First-principles data

CuAgGaBO<sub>4</sub> [I-4, no. 82] by DFT (PBEsol) (remark: doubtful: the cell and its end members may not have kept one structure) -> ΔH<sub>mix</sub> relative to Ag<sub>2</sub>GaBO<sub>4</sub> (I-4) and Cu<sub>2</sub>GaBO<sub>4</sub> (I-4) 4.647 meV per atom